Crystal & System & Method & Remark & Transition level above valence band of 4H-SiC (0/-1) [eV] \\
\hline
Si on C's site near the interface of SiO2 on 4H-SiC(11-20) & 0.3 Å into the 4H-SiC from interface 2, at a site bonded to 1 O + 3 Si & r²SCAN & one site in one model; one charge is only metastable; includes a wider rearrangement of the stack; its depth differs with its charge; the same calculation in HSE06 missed its lab check & 3.43 \\